Task: estimate the harmonic transition-state theory on r2SCAN+rVV10//rev-vdW-DF2 result for SiH(CH3)3* → Si(CH3)3* + H* on acac-precovered Ru(0001) (2.5 acac/nm²) (1.59 nm² cell, acac: acetylacetonate) (remark: the same calculation in rev-vdW-DF2 missed its lab check on clean surfaces' barriers; the barrier may be far too high, as the top wasn't joined to the reactant; no saddle, as the path falls straight to the products; may be too fast, as any rise to the separated fragments isn't counted).
Answer: log10 of the forward rate constant in s⁻¹ (200 °C) 10.1, log10 of the forward rate constant in s⁻¹ (300 °C) 10.3 and log10 of the forward rate constant in s⁻¹ (400 °C) 10.5

Task: estimate the harmonic transition-state theory on r2SCAN+rVV10//rev-vdW-DF2 result for the reaction TiCpCl3* + H* → TiCpCl2* + HCl* on N/Ti-terminated TiN(100) (remark: the same calculation in rev-vdW-DF2 missed its lab check on barriers; an adsorbed state has a lower form, perhaps behind a barrier; only an estimate, as no saddle converged; a reactant or product has no intact minimum).
Answer: log10 of the forward rate constant in s⁻¹ (200 °C, per site at unit coverages) 2.5, log10 of the forward rate constant in s⁻¹ (300 °C, per site at unit coverages) 4.2 and log10 of the forward rate constant in s⁻¹ (400 °C, per site at unit coverages) 5.4

Task: estimate the harmonic transition-state theory on RPBE//rev-vdW-DF2 result for AlH(CH3)2I(ads) → AlH(CH3)I(ads) + CH3(ads) on Al/Cu-terminated θ CuAl2(101) (remark: a bond is so stretched that an adsorbate may be little more than its pieces; the surface itself rearranges; the barrier may be far too high, as the path may not begin at the reactant's lowest pose).
Answer: log10 of the forward rate constant in s⁻¹ (200 °C) 2.0, log10 of the forward rate constant in s⁻¹ (300 °C) 3.7 and log10 of the forward rate constant in s⁻¹ (400 °C) 5.0

Task: estimate the harmonic transition-state theory on optB88-vdW//rev-vdW-DF2 result for the surface reaction SiBrCl3* → SiBrCl2* + Cl* over ZrSi2(021), Si-terminated, axes c < a < b (remark: the same calculation in rev-vdW-DF2 missed its lab check on barriers; DFT didn't follow the whole path).
Answer: log10 of the forward rate constant in s⁻¹ (200 °C) 9.7, log10 of the forward rate constant in s⁻¹ (300 °C) 10.2, log10 of the forward rate constant in s⁻¹ (400 °C) 10.5, log10 of the backward rate constant in s⁻¹ (300 °C, per site at unit coverages) -4.0 and log10 of the reaction probability per collision from the gas (300 °C) -2.2

Task: estimate the harmonic transition-state theory on RPBE//rev-vdW-DF2 result for the reaction Ir(EtCp)(chd)* → Ir(chd)* + (EtCp)* on Ir(111) precovered with 5.6 CO per nm² (1.61 nm² cell, chd: 1,3-cyclohexadiene) (remark: DFT didn't follow the whole path; the saddle is mainly another motion than the bond's breaking; may be too fast, as any rise to the separated fragments isn't counted; the reactant is unbound in this method, so this means little).
Answer: log10 of the forward rate constant in s⁻¹ (200 °C) -9.2, log10 of the forward rate constant in s⁻¹ (300 °C) -5.7 and log10 of the forward rate constant in s⁻¹ (400 °C) -3.3

Task: estimate the harmonic transition-state theory on RPBE//rev-vdW-DF2 result for the reaction Co(tmeda)(C2H4)* → Co(C2H4)* + tmeda* on Co(0001) (tmeda: tetramethylethylenediamine) (remark: the barrier may be too low, as DFT didn't follow the whole path).
Answer: log10 of the forward rate constant in s⁻¹ (200 °C) -0.4, log10 of the forward rate constant in s⁻¹ (300 °C) 1.9, log10 of the forward rate constant in s⁻¹ (400 °C) 3.6 and log10 of the backward rate constant in s⁻¹ (300 °C, per site at unit coverages) 2.6

Task: estimate the harmonic transition-state theory on RPBE//rev-vdW-DF2 result for CH3CCCCH2(ads) → CH3CC(ads) + CH2C(ads) on RhAl(110) (Al/Rh termination, Al precoverage 15.8 nm⁻²) (1.01 nm² cell) (remark: the surface itself rearranges; only an estimate, as no saddle converged).
Answer: log10 of the forward rate constant in s⁻¹ (200 °C) -5.3, log10 of the forward rate constant in s⁻¹ (300 °C) -2.2, log10 of the forward rate constant in s⁻¹ (400 °C) 0.1 and log10 of the backward rate constant in s⁻¹ (300 °C, per site at unit coverages) 4.1

Task: estimate the harmonic transition-state theory on optB88-vdW//rev-vdW-DF2 result for SiH4* → SiH3* + H* on the Si-terminated NiSi2(111) surface with 1.7 PF3/nm² preadsorbed (1.15 nm² cell) (remark: the same calculation in rev-vdW-DF2 missed its lab check on clean surfaces' barriers).
Answer: log10 of the forward rate constant in s⁻¹ (200 °C) 3.6, log10 of the forward rate constant in s⁻¹ (300 °C) 4.9, log10 of the forward rate constant in s⁻¹ (400 °C) 5.9 and log10 of the reaction probability per collision from the gas (300 °C, if the layer doesn't block it) -6.1

Task: estimate the harmonic transition-state theory on rev-vdW-DF2 result for the decomposition of adsorbed Al(N(CH3)2)2(Me-amd) to adsorbed Al(N(CH3)2)2 and adsorbed Me-amd on the Al/Ru-terminated (110) surface of RuAl (Me-amd: N,N'-dimethylacetamidinate) (remark: this method missed its lab check on barriers).
Answer: log10 of the forward rate constant in s⁻¹ (200 °C) 9.9, log10 of the forward rate constant in s⁻¹ (300 °C) 10.6, log10 of the forward rate constant in s⁻¹ (400 °C) 11.1, log10 of the backward rate constant in s⁻¹ (300 °C, per site at unit coverages) 7.5 and log10 of the reaction probability per collision from the gas (300 °C) 0.0

Q: What does harmonic transition-state theory on r2SCAN+rVV10//rev-vdW-DF2 give for the step in which adsorbed CH3OH and adsorbed I react to give adsorbed CH3O and adsorbed HI on Mo(111) (remark: the same calculation in rev-vdW-DF2 missed its lab check on barriers)?
A: The log10 of the forward rate constant in s⁻¹ (200 °C, per site at unit coverages) is -1.3, the log10 of the forward rate constant in s⁻¹ (300 °C, per site at unit coverages) is 1.2, the log10 of the forward rate constant in s⁻¹ (400 °C, per site at unit coverages) is 3.0 and the log10 of the backward rate constant in s⁻¹ (300 °C, per site at unit coverages) is 12.5.

Task: estimate the harmonic transition-state theory on r2SCAN+rVV10//rev-vdW-DF2 result for the reaction Si2H6* → SiH3SiH2* + H* on Si-terminated CoSi2(111) precovered with 3.4 acac per nm² (1.49 nm² cell, acac: acetylacetonate) (remark: the same calculation in rev-vdW-DF2 missed its lab check on clean surfaces' barriers; the layer has a lower arrangement that the search missed; the surface itself rearranges; the layer rearranges into a higher form than its reference, and a lower one may exist).
Answer: log10 of the forward rate constant in s⁻¹ (200 °C) 12.5, log10 of the forward rate constant in s⁻¹ (300 °C) 12.1, log10 of the forward rate constant in s⁻¹ (400 °C) 11.9 and log10 of the reaction probability per collision from the gas (300 °C, if the layer doesn't block it) -0.8

Q: What does harmonic transition-state theory on r2SCAN+rVV10//rev-vdW-DF2 give for the reaction Rh(hfac)(CO)2* → Rh(CO)2* + hfac* on Rh(211) precovered with 10.1 H per nm² (1.78 nm² cell, hfac: hexafluoroacetylacetonate) (remark: the same calculation in rev-vdW-DF2 missed its lab check on clean surfaces' barriers; the barrier may be far too high, as the path may not begin at the reactant's lowest pose; DFT didn't follow the whole path; the slab's lower magnetic state isn't used; may be too fast, as any rise to the separated fragments isn't counted)?
A: The log10 of the forward rate constant in s⁻¹ (200 °C) is 1.3, the log10 of the forward rate constant in s⁻¹ (300 °C) is 3.5, the log10 of the forward rate constant in s⁻¹ (400 °C) is 5.1 and the log10 of the reaction probability per collision from the gas (300 °C, if the layer doesn't block it) is 0.0.

Task: estimate the harmonic transition-state theory on r2SCAN+rVV10//rev-vdW-DF2 result for Al(C2H5)I2* dissociating to AlI2* + C2H5* on Al/Cu-terminated η2 CuAl(001) in the b < c < a axis convention (remark: the same calculation in rev-vdW-DF2 missed its lab check on barriers).
Answer: log10 of the forward rate constant in s⁻¹ (200 °C) 6.4, log10 of the forward rate constant in s⁻¹ (300 °C) 7.4, log10 of the forward rate constant in s⁻¹ (400 °C) 8.1, log10 of the backward rate constant in s⁻¹ (300 °C, per site at unit coverages) 8.7 and log10 of the reaction probability per collision from the gas (300 °C) 0.0

Task: estimate the harmonic transition-state theory on optB88-vdW//rev-vdW-DF2 result for the reaction Pt(CH3)2(CO)2* → Pt(CH3)2(CO)* + CO* on Si-terminated PtSi(011) (axes b < a < c) precovered with 17.7 Pt per nm² (1.58 nm² cell) (remark: the same calculation in rev-vdW-DF2 missed its lab check on clean surfaces' barriers; an adsorbed state may be short-lived; it may split as it lands; may be too fast, as any rise to the separated fragments isn't counted).
Answer: log10 of the forward rate constant in s⁻¹ (200 °C) 11.6, log10 of the forward rate constant in s⁻¹ (300 °C) 11.8 and log10 of the forward rate constant in s⁻¹ (400 °C) 12.0

Q: What does harmonic transition-state theory on rev-vdW-DF2 give for ZrI4* + AlCl2* → AlCl2I* + ZrI3* over Al-terminated ZrAl3(110) in the D0_23 structure (remark: this method missed its lab check on barriers)?
A: The log10 of the forward rate constant in s⁻¹ (200 °C, per site at unit coverages) is 8.3, the log10 of the forward rate constant in s⁻¹ (300 °C, per site at unit coverages) is 9.0, the log10 of the forward rate constant in s⁻¹ (400 °C, per site at unit coverages) is 9.6 and the log10 of the backward rate constant in s⁻¹ (300 °C, per site at unit coverages) is 10.6.

Task: estimate the harmonic transition-state theory on r2SCAN+rVV10//rev-vdW-DF2 result for the reaction Si2Cl6* → SiCl2SiCl3* + Cl* on Si-terminated tetragonal MoSi2(112) precovered with 3.0 (Cp) per nm² (1.65 nm² cell) (remark: the same calculation in rev-vdW-DF2 missed its lab check on clean surfaces' barriers; the layer rearranges into a higher form than its reference, and a lower one may exist; the search may have missed a lower arrangement of the layer; may be too fast, as any rise to the separated fragments isn't counted).
Answer: log10 of the forward rate constant in s⁻¹ (200 °C) 1.2, log10 of the forward rate constant in s⁻¹ (300 °C) 3.3, log10 of the forward rate constant in s⁻¹ (400 °C) 4.8 and log10 of the reaction probability per collision from the gas (300 °C, if the layer doesn't block it) -8.5